MoK2Br4Cl2 (space group C2/m) / DFT-HSE06 / calculated bandgap energy 1.3 eV